When BaMn6O12 (space group C2/m, No. 12) is calculated with r2SCAN, the mass per unit volume is 5.25 g/cm3, the energy relative to competing phases is -7 meV/atom and the energy of cohesion is 5.16 eV per atom.